Computed values

Q: What does PBE0-D3(BJ) give for gaseous SiF(OMe)3?
A: The magnitude of the dipole moment is 0.15 D, the highest occupied molecular orbital eigenvalue, ε_HOMO is -8.54 eV, the calculated HOMO-LUMO energy gap is 8.40 eV, the zero-point energy (ZPE) is 346.8 kJ/mol, the absolute entropy at 298 K (standard state) is 437 J/(mol K) and the strongest infrared absorption peak, harmonic wavenumber is 1158 1/cm.